When RhYC<sub>2</sub> [Amm2, No. 38] is calculated with HSE06 hybrid DFT, the B<sub>0</sub> is 163 GPa.
We ran DFT (PBEsol) on Zr2ZnGa [P4/mmm] and found that its B<sub>0</sub> is 114 GPa.
When monoclinic Sb4SSeTe4 [Cm] is calculated with rVV10, the B<sub>0</sub> is 36 GPa.
We ran MACE-MPA-0 (machine-learned potential) on CuYOS [R-3m, No. 166] and found that its B<sub>0</sub> is 90 GPa.